{"formula": "Ga15CrSi8Te8", "sg": "C2", "xc": "r2SCAN+rVV10", "volume [Å³/atom]": 25.5}